Task: estimate the HSE result for antifluorite dipotassium telluride.
Answer: theoretical Eg 2.93 eV

Task: estimate the r2SCAN+U+rVV10 result for CuMn2O6 (space group P-31m).
Answer: bulk modulus B 175 GPa

Task: estimate the r²SCAN result for BaTe2O6 (space group Cmcm).
Answer: G 38 GPa and Young's modulus E 100 GPa

Task: estimate the r²SCAN result for the (201) facet of Sc4SiS2 (space group Cmmm).
Answer: specific surface energy 0.79 J/m^2

Q: What does r²SCAN give for ordered In0.125Ga0.875As (space group F-43m)?
A: The G is 44 GPa and the Young's modulus E is 109 GPa.

Task: estimate the r2SCAN+U result for the (101) facet of CrGeSbO6 (space group P4_2nm) (remark: may be polar).
Answer: specific surface energy 1.75 J/m^2

Q: What does r²SCAN give for La4O4Se3 (space group Amm2)?
A: The ΔHf is -3.13 eV atom⁻¹.

Q: What does r²SCAN give for V8Ga (space group R-3)?
A: The net spin moment is 0.20 Bohr magnetons per atom.

Q: What does r²SCAN give for NiNb3S6 (space group P6_322)?
A: The G is 63 GPa and the Young's modulus E is 153 GPa.

Task: estimate the r²SCAN result for antiperovskite Cr3GaN (space group Pm-3m) (ISPIN = 1).
Answer: ΔHf -0.11 eV atom⁻¹

Q: What does diffusion Monte Carlo on cohesion (with LDA's fixed nodes, against r2SCAN) give for Y3ScO6 (space group Ia-3)?
A: The DMC correction to the cohesive energy is 0.01 eV atom⁻¹.

Q: What does r²SCAN give for Na3BiO3 (space group I-43m)?
A: The V/N is 15.8 A^3/atom.